DFT results

r²SCAN run on amorphous InGaZnO4, O atom (neighbours Ga at 1.80 Å (which has 3 O), Ga at 1.86 Å (5 O), Zn at 2.00 Å (4 O); 3.19 Å from the defect) at an O vacancy holding one H (charge 0; as H on metal; the missing O was bonded to 2 Ga and 1 Zn; nearest metals Ga at 1.7 Å, Ga at 1.8 Å, Zn at 2.0 Å, Zn at 3.8 Å and In at 3.8 Å) (remark: not checked against measurements; a learned potential made the glass; it may ionize in a larger cell; this form is never the stable one in HSE06) finished: contact hyperfine parameter for O-17 = -60.6 MHz, principal value of A(¹⁷O) with the smallest magnitude = -45.7 MHz, principal value of A(¹⁷O) with the second-largest magnitude = -45.9 MHz, ¹⁷O hyperfine coupling A_zz (largest-magnitude principal value) = -90.2 MHz
HSE06 on r²SCAN geometries run on amorphous In-Ga-Zn oxide (In:Ga:Zn = 1:2:1), O atom (neighbours Zn at 1.91 Å (which has 4 O), Zn at 1.92 Å (4 O), Zn at 1.94 Å (3 O); 2.69 Å from the defect) at an O vacancy with one H 3.4 Å away (charge 0; as H on metal; the missing O was bonded to 1 In, 2 Ga and 1 Zn; the metals nearest to the vacant site are In at 1.8 Å, Zn at 2.0 Å, Ga at 2.5 Å, Ga at 3.2 Å and Ga at 3.3 Å) (remark: not checked against measurements; a learned potential made the glass; this form is never the stable one in HSE06) finished: contact hyperfine parameter for O-17 = -48.4 MHz, principal value of A(¹⁷O) with the smallest magnitude = -36.9 MHz, principal value of A(¹⁷O) with the second-largest magnitude = -37.1 MHz, ¹⁷O hyperfine coupling A_zz (largest-magnitude principal value) = -71.3 MHz
LAK on r²SCAN geometries run on non-crystalline Ga-Zn oxide of metal composition Ga:Zn = 1:2, O atom (neighbours Ga at 1.91 Å (which has 3 O), Ga at 1.92 Å (4 O), Zn at 2.03 Å (5 O), Zn at 2.07 Å (4 O); 3.08 Å from the defect) at an O vacancy holding one H (charge 0; as H on metal; the missing O was bonded to 3 Ga; nearest metals Ga at 1.7 Å, Ga at 1.9 Å, Ga at 2.3 Å, Zn at 3.4 Å and Zn at 3.7 Å) (remark: not checked against measurements; a learned potential made the glass; it may ionize in a larger cell; this form is never the stable one in HSE06) finished: contact hyperfine parameter for O-17 = -94.0 MHz, principal value of A(¹⁷O) with the smallest magnitude = -89.0 MHz, principal value of A(¹⁷O) with the second-largest magnitude = -89.0 MHz, ¹⁷O hyperfine coupling A_zz (largest-magnitude principal value) = -105 MHz